PBE run on Cs4NF in C2/m finished: cell length a = 16.29 Å, b = 4.492 Å, unit cell dimension c = 7.579 Å, ρ = 3.438 g/cc, avg. NN distance rNN = 2.945 Å, β (conventional cell) = 100.4 °
PBE run on orthorhombic GaAlBAs₃ in C222₁ finished: cell length a = 5.498 Å, b = 16.12 Å, unit cell dimension c = 5.415 Å